DFT results

Task: estimate the r2SCAN result for a neutral P vacancy (next to 3 Al and 1 Ga) in GaAlP2 (space group P3m1) (36-atom cell, from the pure elements).
Answer: E_form 4.44 eV